- non-crystalline Al<sub>2</sub>O<sub>3</sub> layer over a non-crystalline InGa<sub>3</sub>Zn<sub>2</sub>O<sub>8</sub> underlayer, In atom (bonded to 7 O at 2.19 to 2.47 Å; bonded to the added O; 5.4 Å into the amorphous InGa3Zn2O8 from the other interface) at interstitial O (charge -2; 6.5 Å into the amorphous InGa3Zn2O8 from the interface) in a stack: DFT-HSE06 (remark: one small model of the interface; includes a wider rearrangement of the stack; atoms move off their sites) ground-state IAO charge of In 1.21 e
- non-crystalline Al<sub>2</sub>O<sub>3</sub> layer over a non-crystalline In<sub>3</sub>GaZn<sub>2</sub>O<sub>8</sub> underlayer, In atom (bonded to 4 O at 1.98 to 2.20 Å; 3.3 Å from the defect's centre; 6.7 Å into the amorphous In3GaZn2O8 from the other interface) at an O vacancy (charge 0; 6.8 Å into the amorphous In3GaZn2O8 from the interface) in a stack: DFT-HSE06 (remark: one small model of the interface; includes a wider rearrangement of the stack; atoms move off their sites) ground-state IAO charge of In 1.17 e
- non-crystalline HfO<sub>2</sub> layer over a non-crystalline In<sub>2</sub>O<sub>3</sub> underlayer, In atom (bonded to 5 O at 2.07 to 2.43 Å; 2.5 Å from the defect's centre; 3.1 Å into the amorphous In2O3 from the interface) at an O vacancy (charge +2; 1.3 Å into the amorphous In2O3 from the interface) in a stack: DFT-HSE06 (remark: one small model of the interface; includes a wider rearrangement of the stack) ground-state IAO charge of In 1.21 e